First-principles data

freestanding Hf0.5Zr0.5O2 membrane with (100) faces and 6 cation layers, derived from the polar oIII polymorph (Pca2_1), polar axis c, Hf and Zr in alternate planes, 1×2 cell, bare, doped with 1 La for Hf and 1 F for O per 51 Å² cell, dopants in the second cation layer at the face with the lower vacuum level before doping by LDA on r2SCAN+rVV10 geometries (remark: the same calculation in r2SCAN+rVV10 missed its lab check) → segregation energy from the film's middle (negative if favorable) -0.644 eV per La